Within r²SCAN, monoclinic barium aluminum hydride BaAlH5 (space group P21) is found to have an E_form of -0.4 eV/atom.

Within r²SCAN, CsCl-type CsF (space group Pm-3m) is found to have an E_form of -2.8 eV/atom. Experiment gives CsF (Fm-3m) a formation enthalpy of -131.7 kcal/mol (from solid metal and gaseous halogen).

Ti4GeC3 (space group R-3m) was studied in r²SCAN, where its E_form equals -0.9 eV/atom.

cubic intermetallic DyPd2Sn (space group Fm-3m) was studied in r²SCAN, where its E_form equals -0.9 eV/atom.

Within r²SCAN+rVV10, Rb2AuAs (space group Cmcm) is found to have an E_form of -0.6 eV/atom.

rhombohedral potassium tantalum oxide K2Ta4O11 (space group R-3c) was studied in r²SCAN, where its E_form equals -3.0 eV/atom.

monoclinic SrZn2Ge2O7 (space group C2/c) was studied in r²SCAN, where its E_form equals -2.1 eV/atom.

Within r²SCAN, AcSi3 (space group P63/mmc) is found to have an E_form of -0.3 eV/atom.